Simulation summary

AlN(0001), with NH2 on three in four of the top Al atoms and NH3 on the rest, carrying the product of N-H* + Ru(acac)3 → N-Ru(acac)2* + Hacac, reaction Ru(acac)2* + H2 → RuH(acac)* + Hacac, 1.00 nm² surface unit cell; HSE06-D3(BJ)//r2SCAN+rVV10 (remark: not checked against measurements; the polar slab has an unscreened field; the precursor's own reaction is doubtful); reaction energy to the fully separated products, referenced to the separated reactants 0.26 eV
bare Cu(111), reaction [C2H3O2]* + Hf(OiPr)4 → OiPr* + [C2H3O2]Hf(OiPr)3* (Hf(OiPr)4 = tetraisopropoxohafnium) at a full inhibitor layer of acetic acid (bound by AcOH → C2H3O2* + ½ H2; 6.7 per nm²), 1.48 nm² cell; r2SCAN+rVV10 (remark: not checked against measurements; a product has no bond to the surface, and might desorb); E(adsorbed products) − E(separated reactants) -0.21 eV
amorphous MoO3 with 4.1 OH/nm² (model of the native oxide on Mo), reaction C4H9S* + H2 → BuSH + H* at a full inhibitor layer of butanethiol (bound by BuSH + OH* → C4H9S* + H2O; 4.1 per nm²), 1.46 nm² surface unit cell; r2SCAN+rVV10 (remark: this method missed its lab check on layers' densities and losses; one patch of a glass that a learned potential made); E(adsorbed products) − E(separated reactants) 1.04 eV; reaction energy to the fully separated products, referenced to the separated reactants 1.37 eV; desorption energy of the gaseous by-product 0.33 eV
Mo(PhEt)2-exposed amorphous TiO2 (4.1 OH·nm⁻²) carrying O-Mo(PhEt)(PhEt·H)* from reaction with O-H*, reaction Mo(PhEt)(PhEt·H)* + H2 → MoH(PhEt)(PhEt·H)* + H* (with that H on an atom that held the fragment), 1.46 nm² surface unit cell; optB88-vdW//r2SCAN+rVV10 (remark: not checked against measurements; a product has no bond to the surface, and might desorb; one patch of a glass that a learned potential made; other bonds change too; the precursor's own reaction is doubtful); E(adsorbed products) − E(separated reactants) 0.18 eV
amorphous HfO2 with a surface F density of 6.7 nm⁻², reaction [C6H6N]H* + Ru(EtCp)2 → [C6H6N]Ru(EtCp)* + EtCpH (Ru(EtCp)2 = bis(ethylcyclopentadienyl)ruthenium) at a full inhibitor layer of aniline (bound by aniline → aniline*; 3.3 per nm²), 1.19 nm² surface unit cell; r2SCAN+rVV10 (remark: not checked against measurements; a spectator ligand has slipped on or left its metal; one patch of a glass that a learned potential made; the slab has a lower form); E(adsorbed products) − E(separated reactants) 2.81 eV
amorphous RuO2 film on Ru(0001) bearing 3.8 OH/nm² (model of the native oxide on Ru), reaction C4H9S* + H2O → BuSH + OH* at a full inhibitor layer of butanethiol (bound by BuSH + OH* → C4H9S* + H2O; 3.8 per nm²), 1.57 nm² surface unit cell; r2SCAN+rVV10 (remark: this method missed its lab check on layers' densities and losses; one patch of a glass that a learned potential made); E(adsorbed products) − E(separated reactants) 0.67 eV; reaction energy to the fully separated products, referenced to the separated reactants 1.62 eV; desorption energy of the gaseous by-product 0.95 eV
CoSi2(111) (bare, Si-Co-Si termination), reaction MoF6 → MoF5* + F*, 1.10 nm² surface unit cell; optB88-vdW//r2SCAN+rVV10 (remark: not checked against measurements; a structure isn't fully relaxed; other bonds change too); E(adsorbed products) − E(separated reactants) -2.44 eV
clean Mo(110) surface, reaction C2F3O* + H2 → C2HF3O + H* at a full inhibitor layer of CF3COOH (bound by CF3COOH → C2OF3* + O* + ½ H2; 3.9 per nm²), 1.54 nm² surface unit cell; optB88-vdW//r2SCAN+rVV10 (remark: r2SCAN+rVV10 missed its lab check on layers' densities and losses); E(adsorbed products) − E(separated reactants) -0.50 eV; reaction energy to the fully separated products, referenced to the separated reactants 1.25 eV; desorption energy of the gaseous by-product 1.75 eV